First-principles data

Crystal & Space group & Case & Functional & Remark & Result \\
\hline
Mg+Hf co-substituted GaN in the zinc blende structure (cation site fractions: Mg 8.33%, Hf 8.33%) & - & stress-free, one quasi-random Ga40Mg4Hf4N48 cell & r2SCAN+rVV10 & - & mean Bader charge on Ga atoms 1.64 e; mean Bader charge on Hf atoms 2.31 e; mean Bader charge on Mg atoms 1.69 e; mean Bader charge on N atoms -1.70 e \\
sinoite (Si$_{2}$ON$_{2}$) & - & interstitial Cl atom & HSE06 & a lower state may be missing; this method missed its lab check on levels & emission FWHM at 300 K for electron capture in charge state 0 0.81 eV \\
reaction cyclo[CH(SiH)CHCHCHCH]* → cyclo[CH(Si)CHCHCHCH]* + H* on Si-terminated TiSi(210) (axes b < c < a) & - & - & rev-vdW-DF2 & this method missed its lab check & intrinsic activation energy of the surface step, from the adsorbed reactant 0.57 eV \\
rhombohedral AlF$_{3}$ & - & As atom occupying a F lattice site & r2SCAN with HSE06 band edges & an unsure finite-size correction; the host's gap may be too narrow & (+4/+3) thermodynamic transition level above the valence band edge 3.13 eV; (+4/+3) thermodynamic transition level below the conduction band edge 7.38 eV; (+3/+2) thermodynamic transition level above the valence band edge 3.48 eV; (+3/+2) thermodynamic transition level below the conduction band edge 7.03 eV; (+2/+1) thermodynamic transition level above the valence band edge 4.43 eV; (+2/+1) thermodynamic transition level below the conduction band edge 6.08 eV \\
loss of a C atom from CH$_{3}$C(C)CHCC* to the Ru(0001) surface, leaving CH$_{3}$C(C)CHC* + C* & - & - & r2SCAN+rVV10//rev-vdW-DF2 & not checked against measurements & ΔE$_{rxn}$ (species adsorbed separately) -0.69 eV \\
the third transition state in the aqueous cleavage of the Si-Ge bond of SiH(GeH3)F-GeH3 (a cluster model of SiGe) by HF2⁻ & - & 3 further explicit waters, etchant at 1 mol/L, associative path; at this point: Si-F forms and H transfer & B3LYP-D4/C-PCM & - & Si–Ge_LG distance (LG: leaving group) 4.146 Å; imaginary frequency magnitude 170 cm⁻¹; Si-F distance (forming bond) 2.398 Å; ∠(incoming group···central atom–leaving group) 92 ° \\
SiCl2I2 adsorbed on Si-terminated C49-TiSi2(021) (axes a < c < b) & - & - & optB88-vdW//rev-vdW-DF2 & the same calculation in rev-vdW-DF2 missed its lab check & adsorption energy ΔE$_{ads}$ (exothermic negative) -0.69 eV; formation energy with HCl(g), SiH$_{4}$(g), HI(g) and H$_{2}$(g) as reference species -3.64 eV \\
the aqueous cleavage of the Zr-O bond of Zr(OH)3-OSi(OH)3 (a cluster model of a silicate of Zr) by H2O2 (keeping its O-O bond) & - & 3 further explicit waters, etchant at 1 mol/L, a path on which the metal first binds the new group & ωB97M-V/SMD//B3LYP-D4 & this method missed its lab check; the metal has fewer neighbors than in many solids, so may react far more easily than its film; the metal may hold too few waters; ωB97M-V's barriers on metals are below measured ones; forms with a further bridge, which can be much lower, were left out & maximum Gibbs energy rise from the reactants or any minimum to a later transition state at 25 °C 45.3 kJ/mol; log₁₀(k$_{TST}$/s⁻¹) per bond (25 °C, [etchant] = 1 M) 4.9 \\
bare Si(100), with buckled dimers (p(2×2)) & - & surface Si atom (bonded to 3 Si, and to N of the adsorbate; 0.4 Å below the adsorbate-free surface's top heavy atom) beside intact adsorbed pyridine, coverage 0.85 per nm² & r2SCAN ΔSCF on r2SCAN+rVV10 geometries & - & Si 2p3/2 binding energy (referenced to the vacuum level of the adsorbate-free surface, calibrated to one measured line) 104.94 eV; ΔE$_{B}$(Si 2p3/2) relative to the substrate line 0.70 eV; initial-state component of the Si 2p3/2 binding energy shift with respect to the substrate line 0.57 eV; Si 2p3/2 final-state shift vs. the substrate line 0.13 eV \\
ZrN & Fm$\bar{3}$m, no. 225 & vacancy-assisted Si migration, on Zr's site, paired with a vacancy of Zr & HSE06 on r2SCAN geometries & not checked against measurements; a hybrid on so coarse a k-mesh is unreliable in a metal; activation energies built on it missed their lab check & migration barrier in all three dimensions 3.94 eV \\
AlHMe2 adsorbed on TiN(111), with a full layer of NH in the places of the next N & - & coverage 1.08 per nm², intact & rev-vdW-DF2 & not checked against measurements; an idealized termination; counts from the monomer, though the vapour can be largely dimers; at best metastable, as a reacted form is lower in r2SCAN+rVV10 & adsorbate binding energy E$_{b}$ (more negative = stronger binding) -1.00 eV \\
unsupported 5-cation-layer HfO$_{2}$ ($\bar{1}$11) slab cleaved from the monoclinic P21/c phase & - & with 6 H2O taken up on each face per 44 Å² cell & r2SCAN+rVV10 & not checked against measurements; some molecules are loosely bound and turn easily; sensitive to the arrangement of H & absolute vacuum-level difference between the two surfaces 0.01 eV; ionisation energy change ΔIE from the bare film (bulk band-edge reference, two-face average) -1.55 eV \\
bare Mo(110) & - & pentanenitrile adsorbed, 1.12 nm² cell & rev-vdW-DF2//r2SCAN+rVV10 & this method missed its lab check on desorption & ΔE$_{ads}$ for the molecularly adsorbed state (negative = stable) -3.44 eV \\
hexagonal La2O3 & P-3m1 & Sn on La's site, charge +1, on the O site with 4 La at 2.37 to 2.45 Å, atom: O with 4 La at 2.30 to 2.56 Å and 3 O at 2.84 to 2.87 Å, part of the defect & r2SCAN ΔSCF & such values missed their lab check & O 1s binding energy minus its site-averaged value in the defect-free lattice -0.02 eV; initial-state O 1s binding-energy shift with respect to the O site average in the pristine crystal -0.20 eV; final-state relaxation contribution to the O 1s BE shift from the perfect-lattice O site average 0.18 eV \\
alpha-Al$_{2}$O$_{3}$ & - & C atom occupying an Al lattice site next to an O interstitial, charge +1, C1 symmetry, local vibrational mode: the 3rd highest of 4 & RPBE at r2SCAN's lattice & its lab check passed, but had no case like this & ν$_{harm}$ 1008 cm⁻¹ \\
GaN(0001) with 75% of the surface Ga atoms terminated by OH and 25% by H$_{2}$O, after replacement of 2.9 OH/nm² with Br & - & reaction OH(surface) + HBr(g) → Br(surface) + H2O(g), 1.05 nm² cell & rev-vdW-DF2//r2SCAN+rVV10 & not checked against measurements; a rebuilt layer, which a real surface needn't reach; the polar slab has an unscreened field; the starting surface has a lower form & ΔE$_{r}$ averaged over coverage from 0 to this value -0.59 eV; coverage-averaged reaction energy, 1.0 nm⁻² → this coverage -0.54 eV \\
amorphous In-Ga-Zn oxide (In:Ga:Zn = 2:1:1) & - & O atom (neighbours In at 2.13 Å (which has 5 O), In at 2.16 Å (5 O), Ga at 2.20 Å (5 O), In at 2.33 Å (5 O); 2.44 Å from the defect) at an O vacancy (charge +2; the missing O was bonded to 4 In; nearest metals In at 2.1 Å, In at 2.5 Å, In at 2.6 Å, In at 2.7 Å and Zn at 3.6 Å) & HSE06 ΔSCF on r2SCAN geometries & not checked against measurements; a learned potential made the glass; without the cell's charged background, about 0.2 eV higher per unit of positive charge & core-electron binding energy shift ΔCEBE of O 1s from the O mean in the defect-free film 0.31 eV \\
pair of neutral B and Sr atoms in vacuum & - & lowest electronic state found & scalar-relativistic r2SCAN & - & ΔE from the lowest to the next-lowest electronic configuration found at R = 2 Å 0.80 eV; ΔE from the lowest to the next-lowest electronic configuration found at R = 2.2 Å 0.90 eV \\
the aqueous conversion of [Ru(C6H5O7)(OH)(H2O)2]⁻ (octahedral, doublet, ligand bound by 1 alcohol O and 2 carboxyl O, protonated at carboxyl O) to [Ru(C6H5O7)(OH)(H2O)2]⁻ (octahedral, doublet, ligand bound by 1 alcohol OH and 2 carboxyl O, protonated at coordinated alcohol O) & - & ligand, in any protonation state: citrate & r2SCAN-D4/SMD//B3LYP-D4 with no outer waters & not checked against measurements & ΔG⦵ at 25 °C 13.9 kJ/mol \\
wurtzite AlN & P6$_{3}$mc, no. 186 & interstitial C atom, net spin 0 μB at charge +2 and 1 μB at charge +1, in a metastable form at charge +2 & DD-r2SCAN & the carrier changes its orbital on the way; one vibration describes it poorly; such barriers missed their lab check, and real ones can be far lower & ΔE$_{b}$ for h⁺ capture (Marcus), initial charge state +1 0.17 eV \\
HfZrO4 & Pc & Si on Hf's site, polar orthorhombic phase, Hf and Zr in alternate (001) planes, charge -1, spin 1/2, about C1 symmetry & PBEsol on HSE06 geometries & - & total spin-up minus spin-down population of the Hf atoms 0.03 electrons; total spin-up minus spin-down population of the O atoms 0.36 electrons; total spin-up minus spin-down population of the Si atoms 0.55 electrons; total spin-up minus spin-down population of the Zr atoms 0.06 electrons \\
a-SiO$_{2}$ slab with 4.1 surface OH per nm² & - & reaction O-H* + SiH3(NSi2H6) → O-SiH2(NSi2H6)* + H2, 1.45 nm² cell & r2SCAN+rVV10 & not checked against measurements; one patch of a glass that a learned potential made; the slab has a lower form & reaction energy from the separated reactants to the adsorbed products -1.41 eV; ΔE$_{rxn}$ (separated reactants → separated products) -1.36 eV; energy required to desorb the gaseous product 0.05 eV \\
(Al, F) co-doped rutile TiO$_{2}$ with 1 Al replacing Ti and 1 F replacing O in 8 formula units & - & lowest arrangement found, (110) film clamped to the lattice of MoO2, space group P1, the ideal rutile cell's axes a ≤ b & r2SCAN+rVV10 & this method missed its lab check; the cell is polar, so this may be a frozen ferroelectric's response; r2SCAN+rVV10 missed a lab check of how strain shifts anatase's soft mode; undoped rutile TiO2 comes out much too soft & soft TO mode frequency for E ∥ a 93 cm⁻¹; soft-mode frequency along the b axis 114 cm⁻¹; soft phonon frequency for polarization along c 139 cm⁻¹; relative weight of the soft mode in the phonon part of the permittivity (E ∥ a) 0.11; fraction of the b-axis ionic permittivity due to the soft mode 0.14; soft-mode fraction of the ionic dielectric tensor component ε$_{ion}$,cc 0.11 \\
amorphous InGaZnO4 (cooled at 3 K/ps) & - & O atom (bonded to 2 In, 1 Ga and 1 Zn at 1.91 to 2.35 Å), defect-free, quenched sample 8 & HSE06 on r2SCAN geometries & such values missed their lab check; a learned potential made the glass & ¹⁷O quadrupole coupling constant (C_Q) -3.01 MHz \\
free-standing (100) slab of antipolar orthorhombic (Pbca) ZrO$_{2}$ with 6 cation layers & - & indexed on a 10.1 × 5.3 × 5.1 Å cell, with 2 HF taken up on each face per 27 Å² cell & r2SCAN+rVV10 & not checked against measurements & mean cation q$_{Bader}$ (cation layer 1 from the surface, two-face average) 2.72 e; mean cation q$_{Bader}$ (cation layer 2 from the surface, two-face average) 2.68 e; mean cation q$_{Bader}$ (cation layer 3 from the surface, two-face average) 2.68 e \\
reaction Ir(OH)(g) + e⁻ → Ir⁺(g) + OH⁻(g) + e⁻ & - & - & PBE0-D3(BJ)//ωB97X-D3(BJ) & not checked against measurements; a ground state's spin is unsure & thermodynamic threshold energy at 0 K 10.50 eV \\
peracetic acid-mediated oxidation of the Si–H bond of Si(GeH$_{3}$)$_{2}$F-H (a molecular model of SiGe) in water & - & 3 further explicit waters, etchant at 1 mol/L, multistep oxidation & PBE0-D3(BJ)/SMD//B3LYP-D4 & this method missed its lab check; the change with temperature is unreliable & log₁₀(k$_{TST}$/s⁻¹) per bond (80 °C, [etchant] = 1 M) 0.0 \\
bond cleavage in SiClN(CH$_{3}$)$_{2}$* yielding N(CH$_{3}$)$_{2}$* and SiCl* on a hexagonal MoSi$_{2}$(10$\bar{1}$1) surface terminated by Si atoms & - & - & r2SCAN+rVV10//rev-vdW-DF2 & not checked against measurements & ΔE$_{rxn}$ (species adsorbed separately) -0.07 eV \\
interstitial oxygen in an amorphous HfO$_{2}$ stack between TiN(001) electrodes & - & 1.7 Å from the electrode's outer plane at interface 1, 8.6×10¹³ per cm² & LAK & one site in one model; the defect moves or rebonds away from this site; includes a wider rearrangement of the stack; not checked against measurements & defect formation energy at the electrode Fermi level, referenced to O$_{2}$ molecules -4.24 eV \\
IrSi & Pnma, no. 62 & Si interstitial & r2SCAN & not checked against measurements; the perfect crystal would probably distort at 0 K; the crystal distorts easily, so it may depend on the cell & migration volume along b 0.9 Å3; attempt frequency for hops along the b axis (Vineyard theory) 2.1 THz; modulus of the imaginary phonon frequency at the saddle-point configuration, jump along [010] 3.9 THz \\
cubic In$_{2}$O$_{3}$ & - & Na atom occupying an In lattice site, in its lowest form at each charge & HSE06 & its two charges lie on unlike sites or axes; not checked against measurements & (0/−2) thermodynamic transition level above the valence band edge 1.53 eV; pressure coefficient of ε(0/-2) − E$_{V}$ 10 meV/GPa; linear pressure coefficient of E$_{CBM}$ − ε(0/-2) 27 meV/GPa \\
electron-impact fragmentation of MoHCl gas into the cation MoH⁺ and the atomic anion Cl⁻ & - & - & r2SCAN-D4//ωB97X-D3(BJ) & not checked against measurements & thermodynamic threshold energy at 0 K 8.25 eV \\